First-principles data

BrSe2 (space group C2/m) (on the lattice of Se2Cl) was studied in rVV10, where its lowest Γ-point phonon frequency excluding acoustic modes (imaginary reported as negative) equals 46.57 cm⁻¹.
BaCaCdP2 (space group Cmc21) was studied in DFT-LDA, where its hole eff. mass (directional harmonic avg.) equals 0.506 m₀.